Calculated properties

Task: estimate the r2SCAN+rVV10//rev-vdW-DF2 result for the loss of one H atom from adsorbed CH2C(O)CHC(C)O to the Mo(111) surface, leaving CHC(O)CHC(C)O* and H* (remark: not checked against measurements).
Answer: energy of reaction with all species adsorbed separately 0.09 eV

Q: What does optB88-vdW//rev-vdW-DF2 give for dissociation of adsorbed OH into H* and O* on Ru(10-15) at an O precoverage of 8.9 nm⁻² (1.35 nm² cell) (remark: not checked against measurements; the layer rearranges into a higher form than its reference, and a lower one may exist; the search may have missed a lower arrangement of the layer)?
A: The energy of reaction with all species adsorbed separately is 0.78 eV.